Simulation summary

According to HSE06, a S dopant on an O site (S_O) in bixbyite indium oxide [Ia-3, cubic] (charge +3, spin 1/2, about C1 symmetry, nucleus: O with 1 S at 1.59 Å and 2 In at 2.42 to 2.44 Å, 1.59 Å from the atom with the most spin) (remark: this charge is never the stable one) has an oxygen-17 hyperfine interaction tensor eigenvalue closest to zero of 19.4 MHz, a ¹⁷O A-tensor eigenvalue of intermediate magnitude of 20.1 MHz, a ¹⁷O A-tensor eigenvalue of largest magnitude of -106 MHz and a core-polarisation term of the isotropic ¹⁷O HFCC of 35.8 MHz.
According to ωB97M-V//ωB97X-D3(BJ), the gas-phase dissociative ionization e⁻ + Ti(SH) → Ti⁺ + SH + 2 e⁻ (remark: not checked against measurements; unsure, as CCSD(T) disagrees) has a thermochemical threshold E_th(0 K) of 9.68 eV.
According to transition-state theory on r2SCAN+rVV10, MoO2Cl2 adsorbed on a full inhibitor layer of benzenethiol (bound by PhSH + OH* → C6H5S* + H2O; 2.7 per nm²) on a-Al2O3 slab with 7.2 surface OH per nm² (1.11 nm² supercell, gas pressure 10 Pa) (remark: not checked against measurements; one patch of a glass that a learned potential made; the slab has a lower form; with estimated vibrations) has a log10(θ) at adsorption-desorption equilibrium for the intact molecule, 400 °C, reactions ignored of -5.2.
At the LAK level, D022 Al3Hf (cell and coordinates from the r²SCAN meta-GGA) shows a ⟨v_F⟩ of 8.15 ×10⁵ m/s.
At the PBEsol ΔSCF on HSE06 geometries level, a Zn atom (bonded to 1 H at 1.70 Å and 3 O at 1.94 to 2.12 Å; bonded to the added H; 0.4 Å into the amorphous InGaZn4O7 from the interface) at an O vacancy with added 2 H (charge +2; 1.2 Å into the amorphous Al2O3 from the interface) in a stack of amorphous InGaZn4O7 capped with amorphous Al2O3 (remark: atoms' shifts narrowly missed their lab check; one small model of the interface; includes a wider rearrangement of the stack) shows a change in the same atom's Zn 2p binding energy on introducing the defect of 0.83 eV, an initial-state Zn 2p binding energy shift relative to the same atom in the defect-free structure of 1.20 eV and a core-hole screening contribution to the Zn 2p shift with respect to the same atom in the absence of the defect of -0.37 eV.
According to PBE0-D3(BJ), the gas-phase reaction SiH3F → SiH3 + F has a Si-F bond length to the leaving ligand in the reactant of 1.601 Å, a total Wiberg-Mayer bond order to the leaving ligand of 0.66, a reciprocal of the compliance constant of the bond that breaks of 518 N/m, a Bader charge of the leaving ligand in the reactant of -0.86 e and an unrelaxed electronic dissociation energy of 612 kJ/mol.
At the r2SCAN+rVV10 level, an antiparallel bilayer of PtSe2 on ZrS2 in AbC CbA stacking (stacking listed bottom to top, anions in uppercase, layers strained to a common in-plane lattice constant) (remark: not checked against measurements) shows an energy difference relative to the AbC AcB stacking configuration of 77.47 meV per unit cell, a distance from the top atomic plane of the lower layer to the bottom atomic plane of the upper layer of 3.656 Å and an electrostatic potential jump from the vacuum below to the vacuum above of 176.8 mV.
According to r2SCAN + a Boltzmann size-effect model, δ-tungsten carbide (single-crystalline, (10-10) top surface, in-plane current with I ⟂ [0001], specularity parameter p = 0 at all surfaces) (remark: not checked against measurements; its bulk resistivity comes from a calculation that missed its lab check) has a ρ(295 K) of a square wire, w = h = 5 nm of 53.8 micro-ohm cm, a ρ(295 K) of a square wire, w = h = 10 nm of 34.1 micro-ohm cm and a ρ(295 K) of a square wire, w = h = 20 nm of 23.6 micro-ohm cm.
At the r2SCAN level, S replacing Al at the coincidence heterointerface of RuAl(110) and the Ta-terminated (0001) face of WC-prototype TaN (solute occupying the most open Al site, one per 1.51 nm², surface cells matched 6:10, rotated by 24.7°, TaN strained 1.6% and -0.5%) (remark: not checked against measurements; an idealized interface, with no sites tried inside the TaN) shows a ΔE_seg from a substitutional site in bulk RuAl (negative = attractive) of 0.12 eV.
At the r2SCAN-D4//ωB97X-D3(BJ) level, gaseous PtBr2⁺ (doublet, cation of: platinum dibromide) (remark: a ground state's spin is unsure) shows an electronic energy of the quartet relative to the doublet of -0.05 eV.
According to B3LYP-D4/C-PCM, the second transition state in the aqueous cleavage of the Zn-O bond of Zn(OH)(H2O)2-OZn(OH)(H2O)2 (a cluster model of an oxide of In, Ga, Zn or Sn, such as IGZO or ITO) by H2O2 (keeping its O-O bond) (3 further explicit waters, etchant at 1 mol/L, a path on which the metal first binds the new group; at this point: Zn-O breaks) has a Zn–O distance to the leaving group of 2.664 Å and an unsigned wavenumber of the imaginary mode of 88 cm-1.
At the scalar-relativistic Hartree-Fock level, an isolated system of one neutral phosphorus atom and one neutral platinum atom (lowest state found, E(AB) − E(A) − E(B)) (remark: not checked against measurements) shows an energy relative to the separated atoms at R = 0.25 Å of 10820.5 eV, an energy relative to the separated atoms at R = 0.3 Å of 6919.6 eV, an energy relative to the separated atoms at R = 0.35 Å of 4650.6 eV, an energy relative to the separated atoms at R = 0.4 Å of 3232.7 eV, an energy relative to the separated atoms at R = 0.45 Å of 2291.8 eV and an energy relative to the separated atoms at R = 0.5 Å of 1654.9 eV.
According to TASK, Al2O3/Al0.25Ga0.75N(0001) interface with a nearby oxygen vacancy (1.1 Å from the N-face Al0.25Ga0.75N (000-1) interface (interface 2) into the amorphous Al2O3, bonded to 3 Al) (remark: one site in one model; a metastable level in HSE06; the glass itself may hold the carrier; the defect moves or rebonds away from this site; the same calculation in HSE06 missed its lab check) has a +1/0 trap level above the Al0.25Ga0.75N valence band edge of 0.97 eV.
According to RPBE//rev-vdW-DF2, NiF2 on Ni-terminated delta-Ni2Si(100) (axes b < a < c) (remark: the same calculation in rev-vdW-DF2 missed its lab check on binding energies; a pose with a barely broken bond is lower; some starts fell apart, so it may be short-lived) has an adsorption free energy in the harmonic approximation at 200 °C and 10 Pa of -0.75 eV, an adsorption free energy in the harmonic approximation at 300 °C and 10 Pa of -0.50 eV and an adsorption free energy in the harmonic approximation at 400 °C and 10 Pa of -0.25 eV.
According to LAK on r2SCAN geometries, an O atom (bonded to 2 In and 2 Zn; 2.92 Å from the defect) at an O vacancy (charge +2; the missing O was bonded to 2 In, 1 Ga and 1 Zn; nearest metals In at 2.3 Å, Zn at 2.4 Å, In at 2.5 Å, Ga at 2.8 Å and Zn at 3.3 Å) in glassy InGaZnO4 (remark: such values missed their lab check; a learned potential made the glass) has a ¹⁷O C_Q of 2.61 MHz.
According to PBEsol, the band of the up-and-down vibration of H bonded to three Cu (one mode per cell) at the reacting site after the step EtSH → SEt* + H* (EtSH dissociates at a bond to H) on clean (111) surface of copper (lateral cell size 0.9 nm²) (remark: not checked against measurements; the product may have lower forms) has an I_IR per cell (E ⊥ surface) of 0.5 km/mol.
According to RPBE ΔSCF on r2SCAN+rVV10 geometries, a Cl atom (bonded to H, and to Mo of the surface) of intact adsorbed HCl on bare Mo(110) (coverage 0.89 per nm²) (remark: not checked against measurements; at best metastable, as a reacted form is lower) has a Cl 2p3/2 binding energy shift relative to Cl bonded to H in gas-phase HCl (work function of the adsorbate-free surface added) of -2.25 eV.
At the PBEsol + Boltzmann transport with electron-phonon scattering level, cubic zirconium trialuminide (remark: the same calculation in r2SCAN missed its lab check on Hall coefficients for a constant mean free path) shows a weak-field ordinary Hall coefficient at 295 K of -1.26 ×10⁻¹⁰ m³/C and a 295 K carrier Hall mobility (phonon scattering only) of 14 cm² V⁻¹ s⁻¹.
At the r2SCAN level, an O vacancy in amorphous In-Ga-Zn oxide (In:Ga:Zn = 3:1:2) (Fermi level at the conduction band minimum, against ½O2) (remark: a learned potential made the glass; not checked against measurements) shows a σ(E_f) over sites, q = +2 of 0.57 eV.
According to r2SCAN+rVV10, a (111) slab in vacuum with 5 cation layers cleaved from bulk cubic HfO2 (space group P-43m) (at -4.5% biaxial strain, bare, held to its symmetry) (remark: the same calculation in HSE06 missed its lab check; keeps its phase only while its symmetry is held; the k-mesh can miss a band edge) has a bulk-referenced ionization potential of the positively polarized surface of 7.91 eV and a bulk-referenced ionization potential of the negatively polarized surface of 7.54 eV.
According to ωB97X-D3(BJ), gaseous PdCp(NH2)⁺ (doublet, cation of: amido(cyclopentadienyl)palladium) has a zero-point energy correction of 2.961 eV.
At the r2SCAN level, the fcc Cu(111) / Rh2Si-terminated MnP-type RhSi(101) junction (stack order bottom → top, 20:4 coincidence-lattice match, strained by at most 1.8%, twist angle 10° between consecutive crystals' close-packed rows) (remark: this method missed its lab check; an idealized interface) shows a work of adhesion between lower Cu and upper RhSi of 2.67 J m-2.
According to r2SCAN ΔSCF on r2SCAN+rVV10 geometries, a C atom (bonded to H, 2 C and Ru, and to Ru of the surface) of intact adsorbed RuCp2 on Ru(0001)-p(2×2)-O (θ = 1/4, hcp sites) (surface coverage 0.99 nm⁻²) (remark: not checked against measurements) has a vacuum-referenced C 1s binding-energy shift (work function of the adsorbate-free surface added) vs. C bonded to H, 2 C and Ru in gas-phase bis(cyclopentadienyl)ruthenium of -0.37 eV, an initial-state part of the C 1s shift (relative to C bonded to H, 2 C and Ru in gaseous RuCp2, after adding the adsorbate-free surface's work function) of 1.74 eV and a final-state (screening) part of the C 1s shift (relative to C bonded to H, 2 C and Ru in gaseous RuCp2, after adding the adsorbate-free surface's work function) of -2.11 eV.
According to ωB97M-V//ωB97X-D3(BJ), gaseous GeH3F (name: fluorogermane) (remark: the ion is at best metastable) has a Ge 4p character of the added electron's orbital in the geometry-optimised anion of 52 %, a Ge 4s character of the added electron's orbital in the geometry-optimised anion of 16 %, a H 1s character of the added electron's orbital in the geometry-optimised anion of 15 %, a F 2p character of the added electron's orbital in the geometry-optimised anion of 11 % and an RMS radius of the excess-electron orbital in the relaxed anion of 2.0 Å.